At the r2SCAN meta-GGA level, an In dangling bond (backed by two As and one O) with added F near the interface of Al2O3 on In-terminated InAs(001) (0.5 Å into the InAs from interface 2, the lower cation-terminated (001) face of InAs against Al2O3) (remark: one site in one model; a nearby site is lower; a lower state of another sort isn't counted; the site was built around H, so may be tight; a lower structure may be missing; the passivant also bonds to other atoms; includes a wider rearrangement of the stack; not checked against measurements) shows a fluorine binding energy relative to the interstitial 7.3 Å inside InAs, with the Fermi level at the valence band maximum of InAs (positive if bound) of 0.9 eV, a binding energy of F (positive for bound) referenced to the F interstitial 7.3 Å deep in InAs, E_F at midgap of InAs of 0.9 eV and an energy to release F into an interstitial site 7.3 Å into InAs, Fermi level at the InAs conduction-band minimum of 0.9 eV.